Calculated properties

PBE0-D3(BJ)/SMD//B3LYP-D4 with no outer waters gives the aqueous conversion of [Cr(C10H12N2O8)]⁻ (distorted octahedral, quartet, ligand bound by 2 amine N and 4 carboxyl O) to [Cr(C10H12N2O8)(H2O)]⁻ (octahedral, quartet, ligand bound by 2 amine N and 3 carboxyl O) (balanced by liquid water; ligand, in any protonation state: ethylenediaminetetraacetate) (remark: not checked against measurements) a standard Gibbs free energy change at 25 °C of 20.8 kJ/mol.
PBEsol predicts that in-plane Zn diffusion in the Σ5 (310)/[001] symmetric tilt GB of BCC Mo (remark: the same calculation in r2SCAN missed its lab check) has a substitutional Zn energy relative to the most stable Zn site there of 0.00 eV and a relative energy of the Zn interstitial or interstitialcy, referenced to the most stable Zn state there of 1.11 eV.
HSE06 ΔSCF gives a Ga atom (bonded to 3 N at 1.93 to 1.94 Å; 2.0 Å from the defect's centre; 4.2 Å into the GaN from the interface at the N face (000-1) of GaN) at an N vacancy (charge +1; 3.6 Å into the GaN from the interface at the N face (000-1) of GaN) in a stack of epitaxial Al0.25Ga0.75N constrained to the in-plane lattice of its GaN(0001) substrate (remark: atoms' shifts narrowly missed their lab check; one small model of the interface; the alloy is an ordered stand-in) a Ga 2p BE shift (reference: mean line position inside defect-free GaN) of 0.59 eV.
PBEsol + non-self-consistent spin-orbit coupling on rescaled r2SCAN geometries gives a free-standing 3.1 nm thick (0001) film of Pd2Al3 [P-3m1] (30 atomic layers, both faces Al-terminated and cut 1.02 Å above the next Pd layer, 300 K, current along [1-100]) (remark: not checked against measurements) a Sharvin conductance per width GSh/W at a Fermi-level offset of -0.2 eV of 22.7 G₀/nm, a Sharvin conductance per width GSh/W at a Fermi-level offset of -0.1 eV of 22.9 G₀/nm, a Sharvin conductance per width GSh/W at a Fermi-level offset of +0.1 eV of 20.0 G₀/nm and a Sharvin conductance per width GSh/W at a Fermi-level offset of +0.2 eV of 20.2 G₀/nm.
r2SCAN+rVV10 gives a surface Hf atom (bonded to 3 O and 3 F, and to O of the adsorbate; 2.7 Å below the adsorbate-free surface's top heavy atom) beside intact adsorbed EtOH on am-HfO2 with a surface F concentration of 6.7 at./nm² (areal coverage of 0.84 per square nanometer) (remark: one small patch, and a learned potential made the glass; the surface is metastable, as it has a lower form; a bond of the surface opens) a minimum bond distance r_min(Hf–O) of 1.97 Å, a Hf-O bond length (max) of 2.04 Å, a minimum bond distance r_min(Hf–F) of 2.21 Å, a Hf-F bond length (max) of 2.23 Å and a substrate–adsorbate bond distance d(Hf–O) of 2.20 Å.
PBEsol ΔSCF on r2SCAN geometries predicts that the vacancy–Ge complex (V_O–Ge_La) in hexagonal La2O3 (charge -1, on the O site with 4 La at 2.37 to 2.45 Å, atom: Ge with 2 O at 1.98 to 2.08 Å, part of the defect) (remark: such values missed their lab check) has a Ge 2p core-level binding energy shift relative to substitutional Ge on the La site in charge state +1 of -2.24 eV.
DD-RSH-CAM gives Fe substituting for In in Al3InP4 [P-43m, no. 215] (atomically ordered alloy) (remark: this method missed its lab check) a q_max (stable charge states) of 0.00 e and a lowest value of q among the stable charge states of -1 e.
r2SCAN gives the recoil ejection of GaCl from the surface of reconstructed amorphous InGaZnO4 with OH, plus 1.7 HCl per nm² (GaCl recoiling as a unit along the outward normal, bound to the surface by 3 Ga–O bonds, its Ga initially 1.71 Å below the uppermost atom, 1.16 nm² supercell at 0 K) (remark: a learned potential made the glass) a mean length of its Ga–O bonds with the surface prior to the kick of 1.86 Å, an initial Ga-Cl bond length within the group of 2.18 Å, a total Bader charge of the group before recoil of 1.24 e, a pre-kick Bader charge of the kicked Ga of 1.85 e and an average net atomic charge (Bader) per O atom bonded to it before the recoil is applied of -1.31 e.
r2SCAN gives Cd substituting for Al at the Al core of a 30° Shockley partial in AlP [F-43m, no. 216] (Burgers vector 1/6⟨112⟩, line along ⟨110⟩, glide plane (111), core structure: glide set, with its core atoms paired along the line, one defect per 15.5 Å of line) a shortest interatomic distance from Cd in the bulk crystal (charge state -1) of 2.52 Å and a Löwdin atomic charge on Cd in the bulk (q = -1) of 1.32 e.
PBEsol predicts that (Y, V) co-doped rutile TiO2 with 1 Y and 1 V on Ti sites in 16 formula units (most stable ordering identified (Cm), optimized at zero stress, undistorted rutile axes labeled so that a ≤ b) (remark: not checked against measurements; the rutile cell can't hold a distortion that may lower it; its symmetry isn't settled; undoped rutile TiO2 comes out much too soft; includes local shifts around the defects) has an average Ti polar off-centering along a of 0.019 Å, an avg. Ti polar shift ∥ b of 0.019 Å and an average polar shift of Ti in the c direction of 0.026 Å.
r2SCAN predicts that He in an interstitial position in Mo3Si [Pm-3n, no. 223] (He at its preferred site, with 3 Mo and 2 Si in its coordination shell) (remark: rough, from a coarse k-mesh) has a relaxation volume ΔV_rel of 6.9 Å^3.
PBEsol on HSE06 geometries predicts that the Zr–Y complex (Zr_Al–Y_Al) in w-AlN (charge 0, spin 1/2, about Cs symmetry, nucleus: Al with 4 N at 1.87 to 1.93 Å, 3.0 Å from the atom with the most spin) has a ²⁷Al quadrupolar coupling constant of -3.80 MHz and a Voronoi spin population of the atom of 0.018 electrons.